First-principles data

| Crystal | Space group | Method | Visible light transmittance of a film 200 nm thick [%] | Q_LSP (−ε′/ε″) at 555 nm | R at 555 nm [%] | Difference in %R between polarizations (λ = 555 nm) [points] |
|---|---|---|---|---|---|---|
| Zn2V3N | P4_132, cubic | r²SCAN | 0.00 | 0.00 | 51 | 0 |